Computed values

compound & space group & functional & E$_{mix}$ (ref. Cu$_{2}$HgSiS$_{2}$Se$_{2}$ and Cu$_{2}$HgSiS$_{2}$Te$_{2}$, both C2) [meV per atom] \\
\hline
Cu2HgSiS2TeSe & P1 & HSE06 & 5.154 \\
Cu4Hg2Si2S4Te3Se & P1 & GGA-PBEsol & 6.040 \\